- monoclinic C2N2O6S2 in #15, P = 3 GPa: r2SCAN+rVV10 electron effective mass 2.97 m_e
- rhombohedral CuO in #160, ε_biax = +1.6% in the (0001) plane: DFT-PBEsol density of states within about 0.2 eV of the Fermi level 1.236 states/eV per atom, energy relative to the unstrained cell 2.444 meV/atom, mean in-plane stress, positive in tension 2.226 GPa
- orthorhombic Al8P5As3 in #38: PET-OMat-S (machine-learned potential) bulk modulus 76 GPa
- tetragonal BiSeO in #139: DFT-PBEsol shear modulus (Hill average) 19.92 GPa, Young's modulus (Hill average) 55.06 GPa, elastic constant C11 131.6 GPa, elastic constant C12 78.67 GPa, elastic constant C13 43.30 GPa